DFT results

[PBEsol] RuCo3NiSi10 in Imm2, +1% biaxial strain in the (001) plane: average volume per atom = 13.1 Å³/atom